With HSE12s, we obtain for the Sr3PtGa3Ge2 (10-10) surface (space group P-62m) (18.6 Å film) (remark: doubtful: it includes the strain energy of another functional's geometry) a surface energy of 0.8 J/m^2.
Calculations on the Ru4Ni3 (001) surface (space group C2/m) (7.6 Å film) with DFT (LDA) (remark: doubtful: it includes the strain energy of another functional's geometry) yield a surface energy of 3.3 J/m^2.
With DFT (r2SCAN), we obtain for the Tl4InBr5 (100) surface (space group I4/m) (10.3 Å film) a surface energy of 0.1 J/m^2.
With r²SCAN+D3(BJ)-ATM, we obtain for the Ta4Ru3Al (110) surface (space group P4/mmm) (8.5 Å film) a surface energy of 2.4 J/m^2.
Calculations on the Sr2BiF2 (101) surface (space group I4/mmm) (3.9 Å film) with DFT (r2SCAN) yield a surface energy of 0.6 J/m^2.
Calculations on the UHg2 (10-10) surface (space group P6/mmm) (4.4 Å film) with hybrid DFT (HSE06) (remark: doubtful: it includes the strain energy of another functional's geometry) yield a surface energy of 0.9 J/m^2.
Calculations on the Ta2Rh3 (100) surface (space group Fdd2) (9.4 Å film) with hybrid DFT (HSE06) (remark: doubtful: it includes the strain energy of another functional's geometry) yield a surface energy of 2.6 J/m^2.
With DFT (r2SCAN), we obtain for the CaPdGa2Ge (100) surface (space group I4mm) (4.1 Å film) a surface energy of 1.0 J/m^2.
Calculations on the (110) surface of ScIrCoGa (space group F-43m) (6.4 Å film) with PET-OMat-S (machine-learned potential) yield a surface energy of 1.6 J/m^2.
Calculations on the (100) surface of Sc3PdO (space group I4/mcm) (12.1 Å film) with DFT-PBEsol yield a surface energy of 1.5 J/m^2.
With hybrid DFT (HSE06), we obtain for the Pd4Ag (001) surface (space group Immm) (13.8 Å film) (remark: doubtful: it includes the strain energy of another functional's geometry) a surface energy of 1.6 J/m^2.
With MACE-MPA-0 (machine-learned potential), we obtain for the Au6Ag5Ge (010) surface (space group C2/m) (8.6 Å film) a surface energy of 0.8 J/m^2.